First-principles data

MoCl5 adsorbed on bare NiAl(110), coverage 1.08 per nm², intact / rev-vdW-DF2 / shortest bond from adsorbate Mo to surface Ni 2.53 Å
monoclinic β-Ga$_{2}$O$_{3}$ (C2/m) with 8.33% of the Ga atoms replaced by W (3.2×10²¹ cm⁻³), periodic neutral impurity centers of C$_{1h}$ symmetry, 6 O in the first coordination shell, pristine r2SCAN lattice vectors, non-SOC calculation / r2SCAN (remark: not checked against measurements) / calculated band gap of the undoped host 2.965 eV
bare Rh(111) slab, surface Rh atom (bonded to 9 Rh, and to I of the adsorbate; level with the adsorbate-free surface's top heavy atom; one of 6 alike) beside reacted SiH2I2 (split into SiH (on Rh), H (on Rh) and 2 × I (on Rh)), surface coverage 1.01 nm⁻² / r2SCAN ΔSCF on r2SCAN+rVV10 geometries (remark: its lab check passed, but had no case like this; other products may be lower) / core-level Rh 3d5/2 binding energy (from the Fermi level, calibrated to one measured line) 306.93 eV / core-level Rh 3d5/2 binding-energy shift (relative to the substrate's own line) -0.29 eV / initial-state part of the Rh 3d5/2 shift (relative to the substrate's own line) -0.39 eV / final-state (screening) part of the Rh 3d5/2 shift (relative to the substrate's own line) 0.10 eV
ReAl$_{6}$ (Cmcm, no. 63), rhenium vacancy / r2SCAN + transition-state theory with r2SCAN vibrations (remark: this method missed its lab check on diffusion in compounds; a lower path may exist; may not be converged with the cell's size) / log10 of the defect's own diffusion coefficient in cm²/s at 300 °C (along a) -37.1